1. Ga4P2AsSb in P-4m2: r2SCAN formation energy -0.38 eV atom⁻¹
2. SrZrN2 in R-3m: r²SCAN0 theoretical direct gap E$_g$,dir 2.633 eV
3. triclinic Al$_5$Ge$_3$ in P1: PBEsol elastic Debye temperature θ$_D$ 303.6 K
4. trigonal IrTeBr in P3m1: PET-MAD-S 1.6+D3(BJ) (machine-learned potential) stiffness matrix element C44 13.05 GPa, ν$_{VRH}$ 0.269